r²SCAN+rVV10 predicts that the reaction O-SiH2I* + NH3 → O-SiH2(NH2)* + HI (co-reactant's ligand exchange; following O-H* + SiH2I2 → O-SiH2I* + HI; the grafted Si is bonded to one O of the surface) on α-cristobalite SiO2(101) with 4.9 single silanols per nm² (1.63 nm² cell) has a zero-point correction to the adsorption energy before reaction of 0.09 eV and a zero-point correction to the reaction energy (from the separated reactants to the separated products) of -0.06 eV. r²SCAN+rVV10 predicts that the etch step (*Si)2(*SiH)SiH + HBr(g) → (*Si)(*SiH)SiHBr + *SiH (HBr breaking the Si-Si back bond) on Si(100)-(2×1), with one H on each dimer atom (1.18 nm² cell) has a zero-point correction to the adsorption energy before reaction of 0.02 eV and a zero-point correction to the reaction energy (from the separated reactants to the product) of 0.07 eV. r²SCAN+rVV10 gives the reaction O-H* + Sn(NMe2)4 → O-Sn(NMe2)3* + HNMe2 (first ligand exchange) on hydroxylated monoclinic-phase HfO2 (001), bridging OH site density 7.6 per nm² (1.06 nm² supercell) a zero-point correction to the adsorption energy before reaction of 0.00 eV and a zero-point correction to the reaction energy (from the separated reactants to the separated products) of -0.01 eV.